{"compound": "cubic BAs", "space_group": "F-43m", "system": "C on As's site, charge -1", "method": "r²SCAN", "off-center displacement of C [Å]": 0.00}
{"compound": "α-cristobalite SiO2(101) with 4.9 single silanols per nm²", "system": "reaction O-Hf(C5H5)(OH)2* + H2O → O-Hf(OH)3* + CpH (co-reactant's ligand exchange; following O-H* + HfCp(NMe2)3 → O-Hf(C5H5)(NMe2)2* + HNMe2 and then O-Hf(C5H5)(NMe2)2* + H2O → O-Hf(C5H5)(NMe2)(OH)* + HNMe2 and then O-Hf(C5H5)(NMe2)(OH)* + H2O → O-Hf(C5H5)(OH)2* + HNMe2; the grafted Hf is bonded to one O of the surface), 1.63 nm² cell", "method": "r2SCAN+rVV10", "d(Hf-O) of the new bond, product [Å]": 1.91}
{"compound": "hydrogen-terminated silicon (100) (2×1, one hydrogen per dimer atom) compared to amorphous SiO2 with 4.1 OH groups per square nanometer", "system": "initial uptake of tricarbonyl(trimethylenemethane)ruthenium with no inhibitor, under 10 Pa of precursor", "method": "transition-state theory on HSE06-D3(BJ)//r2SCAN+rVV10 (no better than guessing on published processes)", "remark": "r2SCAN+rVV10 missed its lab check on sticking probabilities; first steps on ideal surfaces, not a film's selectivity; one patch of a glass that a learned potential made; the limits are for a further step that takes 1 s or no time; the reference surface relaxed to a lower form; the slab has a lower form; this approach missed its lab check on selectivity; uptake on H-terminated Si is rough", "lower limit of log₁₀[r_uptake(H-terminated Si)/r_uptake(SiO2)] at 250 °C": -7.3, "lower limit of log₁₀[r_uptake(H-terminated Si)/r_uptake(SiO2)] at 350 °C": -5.8, "upper bound on log10 of the ratio of the uptake rate on H-terminated Si to that on SiO2 at 250 °C": -5.1, "upper bound on log10 of the ratio of the uptake rate on H-terminated Si to that on SiO2 at 350 °C": -1.9}
{"compound": "reaction Ni(CH2CHCH2)(Cp)* → Ni(CH2CHCH2)* + (Cp)* on Al/Ni-terminated NiAl(110)", "method": "harmonic transition-state theory on rev-vdW-DF2", "remark": "this method missed its lab check on barriers; the saddle is mainly another motion than the bond's breaking", "decadic logarithm of the forward rate coefficient in s⁻¹ at 200 °C": 0.2, "decadic logarithm of the forward rate coefficient in s⁻¹ at 300 °C": 2.3, "decadic logarithm of the forward rate coefficient in s⁻¹ at 400 °C": 3.8, "300 °C reverse rate constant per site at unit coverages, log10(k/s⁻¹)": -4.7, "log10 γ at 300 °C, γ = reaction probability per gas-surface collision": -9.5}
{"compound": "the gas-phase dissociative ionization e⁻ + SiFCl2 → SiFCl⁺ + Cl + 2 e⁻", "method": "CCSD(T)//ωB97X-D3(BJ)", "remark": "not checked against measurements", "thermochemical threshold at 0 K [eV]": 12.81}
{"compound": "the gas-phase dissociative ionization e⁻ + AlMe2(SMe) → AlMe(SMe) + CH3⁺ + 2 e⁻", "method": "CCSD(T)//ωB97X-D3(BJ)", "remark": "not checked against measurements", "thermochemical threshold at 0 K [eV]": 13.31}
{"compound": "clean m-HfO2(-111)", "system": "etch step *HfCl + HCl(g) → *HfCl-Cl + H (on 1 O) (HCl splitting its H-Cl bond; once the site has reacted with 1 HCl), 1.31 nm² surface cell", "method": "ωB97M-V//r2SCAN+rVV10", "remark": "not checked against measurements; a higher saddle may lie on the way; a lower path may exist; other bonds change too; the product isn't quite the equation's; the saddle covers only a later part of the step; the saddle covers only part of the step", "reverse activation energy [eV]": 0.29}
{"compound": "tantalum mononitride (TaN)", "space_group": "P-6m2", "system": "vacancy-mediated migration of Ti, at a Ta lattice site with a paired Ta vacancy, rich limits bounded by the pure elements or by spontaneously forming vacancies, no competing compounds included", "method": "RPBE on r2SCAN geometries", "remark": "the same calculation in r2SCAN missed its lab check; a lower path may be missing; diffusion in real samples may be far faster", "diffusion activation energy at the equilibrium vacancy concentration under Ta-rich conditions [eV]": 6.40, "diffusion activation energy at the equilibrium vacancy concentration under N-rich conditions [eV]": 4.51}
{"compound": "Ru(0001) with adsorbed CH3C(C)CHC(CH)CH3", "method": "rev-vdW-DF2", "Bader charge on the adsorbate (net) [e]": -0.89, "work function change upon adsorption at one adsorbate per 1.02 nm² [eV]": -0.96, "largest harmonic frequency of the adsorbed species [cm^-1]": 3022}
{"compound": "tetragonal BaNi2As2", "space_group": "I4/mmm", "system": "r2SCAN structure", "method": "r²SCAN", "ρ₀λ product along a (constant mean free path approximation) [×10⁻¹⁶ Ω m²]": 8.96, "ρλ along the c axis at constant λ [×10⁻¹⁶ Ω m²]": 29.5, "ρ0λ from the directionally averaged conductivity in the constant-mean-free-path approximation [×10⁻¹⁶ Ω m²]": 11.7}
{"compound": "InGaZnO4", "space_group": "P2/m", "system": "Se on O's site, with its cations ordered, on the O site with 1 Ga + 3 In neighbours at a mean 2.15 Å, net spin 0 μB at charge +6 and 1 μB at charge +5, in a metastable form at charge +6", "method": "HISS", "remark": "it has rearranged away from the named sites; the same atoms are lower as another defect; one charge is never the lowest (negative U); an unsure charge correction; such values missed their lab check", "Franck–Condon relaxation energy in charge state +6 after a vertical transition from charge state +5 [eV]": 3.08}
{"compound": "Ir(111) with adsorbed Ir(CH2CHCH)", "method": "rev-vdW-DF2", "shortest bond from adsorbate Ir to surface Ir [Å]": 2.51, "d(C_ads–Ir_surf), shortest [Å]": 2.03, "maximum Ir-C bond length within the adsorbate [Å]": 2.28, "maximum C-H bond length within the adsorbate [Å]": 1.10, "C–C bond distance in the adsorbate [Å]": 1.44}
{"compound": "copper (Cu)", "space_group": "Fm-3m", "system": "Zr replacing Cu at the coherent twin interface with (111) twin plane", "method": "RPBE on r2SCAN geometries", "remark": "not checked against measurements", "segregation energy at the site closest to the fault plane (negative = bound) [eV]": 0.005, "ΔE_seg (most favorable site near the fault, negative = segregation favored) [eV]": -0.017}
{"compound": "free-standing (101) slab of nonpolar orthorhombic (Pbcn) Hf0.5Zr0.5O2 with 12 cation layers", "system": "indexing cell: 4.9 × 5.7 × 5.2 Å, cation order: alternating Hf/Zr planes, adsorbates: none", "method": "r2SCAN+rVV10", "remark": "not checked against measurements", "mean cation Bader charge QB in cation layer 7 from the higher-vacuum-level side [e]": 2.68, "mean cation Bader charge QB in cation layer 8 from the higher-vacuum-level side [e]": 2.68, "mean cation Bader charge QB in cation layer 9 from the higher-vacuum-level side [e]": 2.68, "mean cation Bader charge QB in cation layer 10 from the higher-vacuum-level side [e]": 2.66, "mean cation Bader charge QB in cation layer 11 from the higher-vacuum-level side [e]": 2.65, "mean cation Bader charge QB in cation layer 12 from the higher-vacuum-level side [e]": 2.61}
{"compound": "an isolated pair of neutral Mo and Au atoms", "system": "lowest electronic state found, classical scattering by the repulsive part of the potential, Au striking Mo at rest, by laboratory energy", "method": "scalar-relativistic r2SCAN", "remark": "not checked against measurements", "nuclear stopping cross section per target atom at a projectile energy of 305 eV [eV Å²]": 700, "nuclear stopping cross section per target atom at a projectile energy of 916 eV [eV Å²]": 1380, "nuclear stopping cross section per target atom at a projectile energy of 3053 eV [eV Å²]": 2720, "nuclear stopping cross section per target atom at a projectile energy of 9158 eV [eV Å²]": 4570}
{"compound": "TiP-type hafnium phosphide", "system": "r2SCAN-relaxed structure", "method": "GGA-PBEsol", "average Fermi velocity [×10⁵ m/s]": 5.55}
{"compound": "initially bare bixbyite In2O3(111), after replacing 6.8 O per nm² by S", "system": "1.78 nm² cell", "method": "r2SCAN+rVV10", "mean Bader charge before modification of surface In bonded to 3 S of the added atoms [e]": 1.93, "⟨q_Bader⟩ after modification, surface In coordinated by 3 added S [e]": 1.59, "average backbond length to O before the modification for surface In bound to 3 of the added S (intact backbonds only) [Å]": 2.262, "average backbond length to O after the modification for surface In bound to 3 of the added S (intact backbonds only) [Å]": 2.263}
{"compound": "Mg-doped wurtzite BeO with Mg on 16.7% of cation sites", "system": "zero external stress, random alloy modelled by one Be40Mg8O48 SQS", "method": "r²SCAN", "remark": "not checked against measurements", "κ⊥ (static, perpendicular to c, fixed strain)": 7.26, "ε∥(0) for E ∥ c at fixed strain": 8.54, "ion-clamped dielectric constant perpendicular to c": 2.93, "high-frequency relative permittivity ε∞ along c": 2.98}
{"compound": "reactant complex of the gas-phase reaction CoCp(CO) + Si(OH)(CH3)(OSiH3)2 → CoH(OSi(CH3)(OSiH3)2)Cp(CO)", "system": "triplet; second reactant: a molecular model of a silanol beside a methyl; surface modeled: a low-k organosilicate", "method": "ωB97X-D3(BJ)", "sum of atomic spin populations over the first reactant": 1.92}
{"compound": "the reaction SiI* + H* → HI* + Si* on Ru/Si-terminated CsCl-type RuSi(110)", "method": "optB88-vdW//rev-vdW-DF2", "remark": "the same calculation in rev-vdW-DF2 missed its lab check", "reaction barrier referenced to the separately adsorbed reactants [eV]": 1.45}
{"compound": "O vacancy plus added NH near the interface between amorphous SiO2 and the amorphous InGaZnO4 beneath it", "system": "within non-crystalline InGaZnO4, 1.3 Å from interface no. 1", "method": "HSE", "remark": "one site in one model; a lower structure may be missing; the passivant doesn't stay bonded at the defect; includes a wider rearrangement of the stack; an unsure charge correction; not checked against measurements", "NH binding energy referenced to the free radical (EF at the valence band edge EV of amorphous InGaZnO4, positive if favorable) [eV]": 3.43}
{"compound": "amorphous indium-gallium oxide (1:1 In:Ga)", "system": "Ga atom (neighbours O at 1.84, 1.86, 1.87 and 1.89 Å; nearest metal Ga at 3.02 Å; 3.1 Å from the defect) at interstitial H (charge +1; as a hydroxyl; nearest metals In at 2.7 Å, Ga at 2.7 Å, In at 2.7 Å, Ga at 2.8 Å and In at 2.9 Å)", "method": "HSE06 ΔSCF on r2SCAN geometries", "remark": "not checked against measurements; a learned potential made the glass; includes a lasting rearrangement of the glass; without the cell's charged background, about 0.2 eV higher per unit of positive charge", "gallium 2p core-level binding energy minus its mean value in the film without defects [eV]": 0.37}
{"compound": "substrate-free SnO2 film (tetragonal rutile, P42/mnm) with (110) orientation and 4 layers of cations", "system": "εxx = εyy = +2%, clean slab", "method": "r2SCAN+rVV10", "remark": "not checked against measurements", "bond length averaged over cation layer 1 as counted from each of the two surfaces [Å]": 2.075, "bond length averaged over cation layer 2 as counted from each of the two surfaces [Å]": 2.084}
{"compound": "clean Al(111)", "system": "Mo atom (in C5MoO5; bonded to 5 C, and to 3 Al of the surface) of the adsorbed product of the step Mo(CO)6 → Mo(CO)5* + CO*, surface coverage 0.91 nm⁻²", "method": "PBEsol ΔSCF on r2SCAN+rVV10 geometries", "remark": "not checked against measurements; the product may have lower forms; less sure for a transition metal in a compound", "vacuum-referenced Mo 3d5/2 binding-energy shift from Mo bonded to 6 C in gas-phase molybdenum hexacarbonyl (using the adsorbate-free surface's work function) [eV]": -2.35}
{"compound": "electron-induced fragmentation of gas-phase HCl into H⁺, a neutral chlorine atom and 2 outgoing electrons", "method": "CCSD(T)//ωB97X-D3(BJ)", "remark": "not checked against measurements", "thermochemical threshold at 0 K [eV]": 17.97}
{"compound": "fluorine incorporated in place of oxygen in an amorphous oxide of In, Ga and Zn in the atomic ratio 2:1:3", "system": "Fermi level at the conduction band edge, reference states ½F2 and ½O2, oxygen site with original nearest neighbors Ga (1.78 Å) and Zn (1.88, 1.97 Å)", "method": "HSE06 (relaxed in HSE06)", "remark": "a learned potential made the glass; not checked against measurements; one site in one model", "energy of formation for charge state +1 [eV]": -0.98, "energy of formation for charge state -1 [eV]": 0.33}
{"compound": "process TaCl3I(g) + e⁻ → TaCl3(g) + I⁺(g) + 2e⁻", "method": "B2GP-PLYP-D3(BJ)//ωB97X-D3(BJ)", "remark": "not checked against measurements; includes a large, rough spin-orbit shift; a ground state's spin is unsure", "thermochemical threshold at 0 K [eV]": 13.36}
{"compound": "Pca2₁ HfO2 with 12.5% Te on the cation sites", "system": "σ = 0, Hf28Te4O64 SQS (one configuration), homogeneous P reversal through Pbcm, O anions traversing the metal planes", "method": "DFT-LDA", "remark": "the same calculation in r2SCAN+rVV10 missed its lab check; real films switch at far lower fields", "homogeneous-switching coercive field from the path's steepest slope, forward [MV/cm]": 20.4, "intrinsic Ec from the steepest slope of the path (backward) [MV/cm]": 20.5}
{"compound": "aqueous cleavage of the B-N bond of B(NH2)(OH)-NHB(NH2)2 (a cluster model of boron nitride) by HF with H3O⁺", "system": "explicit solvation by 3 extra waters, 1 molar etchant in preassociated form, associative channel", "method": "PBE0-D3(BJ)/SMD//B3LYP-D4", "remark": "this method missed its lab check; the change with temperature is unreliable; probably overstates the barrier, as another protonated group would leave first; rough, as its top isn't a saddle", "lg(k/s⁻¹) per bond from Eyring theory at 80 °C and c(preassociated etchant) = 1 mol/L": 2.8}
{"compound": "hexagonal ZnO (P63mc) with Se substituting for 2.78% of the O atoms (1.2×10²¹ cm⁻³)", "system": "periodic charge-neutral doping, pristine r2SCAN lattice constants, SOC not included", "method": "TASK on r2SCAN geometries", "remark": "not checked against measurements", "Ev(doped) − Ev(undoped) for the lowest sublevel of the split edge [eV]": -0.143, "spectral weight w of the lowest-lying state split from the VB edge [%]": 39, "ΔE on doping of the 2nd-lowest split VBM level [eV]": 0.218, "spectral weight of the second-lowest sublevel of the split valence band edge [%]": 53}
{"compound": "silicon (100)-(2×1) surface in which every dimer carries one OH group and one hydrogen atom (OH always on the same side of the row)", "system": "reaction OH* + aniline → NHPh* + H2O, 1.18 nm² supercell, gas pressure 10 Pa", "method": "transition-state theory on HSE06-D3(BJ)//r2SCAN+rVV10", "remark": "r2SCAN+rVV10 missed its lab check on sticking probabilities; with estimated vibrations", "log10(r_net / s⁻¹) per site at 150 °C, competing reactions neglected": -11.1, "log10(r_net / s⁻¹) per site at 250 °C, competing reactions neglected": -9.3, "log10(r_net / s⁻¹) per site at 350 °C, competing reactions neglected": -8.1, "log10(r_net / s⁻¹) per site at 450 °C, competing reactions neglected": -7.2}
{"compound": "a-InGaZnO (In:Ga:Zn = 1:3:2)", "system": "Ga atom (neighbours O at 1.82, 1.84 and 1.88 Å; nearest metal Ga at 2.85 Å; 1.9 Å from the defect) with the most spin in its sphere at an O vacancy (charge +1; the missing O was bonded to 3 Ga; nearest metals Ga at 1.7 Å, Ga at 1.9 Å, Ga at 2.2 Å, Ga at 3.4 Å and Ga at 3.5 Å)", "method": "r²SCAN", "remark": "not checked against measurements; a learned potential made the glass; this method's Ga and In couplings were 30 to 70% too small in two measured radicals; the isotropic part lacks core polarization; this form is never the stable one in HSE06", "isotropic hyperfine parameter for ⁶⁹Ga [MHz]": 1467, "principal ⁶⁹Ga hyperfine coupling constant of smallest magnitude [MHz]": 1400, "⁶⁹Ga HFC tensor principal value of intermediate magnitude [MHz]": 1404, "⁶⁹Ga hyperfine coupling Azz (largest-magnitude principal value) [MHz]": 1598}